DFT (PBE) run on rhombohedral ordered Sr0.5Ca0.5F2 [R-3m, #166] finished: average electron effective mass = 0.54 m_e
DFT-LDA run on Si5GeN8 [Pm], -1.5% biaxial strain in the (001) plane finished: average electron effective mass = 0.83 m_e
DFT-LDA run on rhombohedral Al2Te3 [R3, #146], +1.5% shear deformation between [1-100] and [0001] (remark: doubtful) finished: average electron effective mass = 0.29 m_e
PBE+D3(BJ) run on trigonal Se [P3121, #152], biaxially strained by +1.5% in the (0001) plane, cell otherwise fixed finished: average electron effective mass = 0.11 m_e
rSCAN run on orthorhombic Pb2BiTaO6 [Amm2, #38], +1.12% shear deformation between [001] and [100] finished: average electron effective mass = 0.55 m_e
DFT (PBEsol) run on rhombohedral NaYF4 [R-3m, #166] finished: average electron effective mass = 0.56 m_e
GLLB-SC run on K2CaC2O6 [R-3m], +1.5% uniaxial strain along [1-100] finished: average electron effective mass = 1.65 m_e
DFT (PBEsol) run on monoclinic AlTaO4 [C2/m, #12], -0.75% uniaxial strain parallel to [010] (remark: doubtful) finished: average electron effective mass = 1.22 m_e
mBJ run on half-Heusler LiZnP, biaxially strained by +2% in the (001) plane, cell otherwise fixed (remark: doubtful: the result may have an error that comes from the set-up or the analysis) finished: average electron effective mass = 0.35 m_e
DFT (PBEsol) run on orthorhombic ordered Sr0.5Ca0.5TiO3 [Cmcm, #63], +2% (001) biaxial strain (remark: doubtful) finished: average electron effective mass = 0.68 m_e
DFT-LDA run on trigonal Ga3Al3PAs5 [P3m1, #156], at the lattice parameters of In3Al3PAs5 finished: average electron effective mass = 0.03 m_e
vdW-DF run on tetragonal KLaZr2O6 [P4/mmm, #123] finished: average electron effective mass = 0.60 m_e